{"compound": "hydroxylated anatase TiO₂(001) at a terminal OH coverage of 4.7 nm⁻²", "system": "Si atom (bonded to 3 H and N, and to O of the surface) of intact adsorbed trisilylamine, surface concentration Γ = 0.78 nm⁻²", "method": "PBEsol ΔSCF on r²SCAN+rVV10 geometries", "remark": "not checked against measurements; the real surface's full reconstruction is left out", "Si 2p3/2 core-level shift with respect to gaseous SiH₃(NSi₂H₆) (its Si bound to 3 H and N) [eV]": -0.68}
{"compound": "reaction RhCp(CO)* → Rh(CO)* + (Cp)* on Rh(100)", "method": "r²SCAN+rVV10//rev-vdW-DF2", "remark": "this method puts whole depositions too far uphill; a ligand is bound by another atom than usual; an adsorbate's ring lies on the surface, and has nearly left its metal", "ΔE_rxn (species adsorbed separately) [eV]": -0.25}
{"compound": "atomic Cl on the (100) facet of CoSi terminated by both Co and Si, precovered with 3.4 CO per square nanometre", "system": "supercell area of 1.17 nm²", "method": "RPBE//rev-vdW-DF2", "remark": "the same calculation in rev-vdW-DF2 missed its lab check on clean surfaces", "ΔE_ads (negative for stable adsorption) [eV]": -3.03, "E_ads − E_ads(clean surface), positive if weaker [eV]": -0.02}
{"compound": "α-PdCl2(110)", "system": "reaction Pd(NMe2)* + Cl* → Pd vacancy + PdCl(NMe2)(g) at a top Pd atom (originally bonded to 4 Cl), 1.55 nm² cell", "method": "HSE06-D3(BJ)//r²SCAN+rVV10", "remark": "not checked against measurements; another spin state is close in energy", "E_des of the etch product [eV]": 5.59}